First-principles data

[PBE0@PBE] InGa6AlN8 (space group Cm): calculated widest gap near the Fermi level = 3.205 eV, calculated gap between filled and empty levels = 3.205 eV
[DFT-r2SCAN] half-Heusler TiPtSn (space group F-43m): calculated widest gap near the Fermi level = 1.000 eV, calculated gap between filled and empty levels = 1.000 eV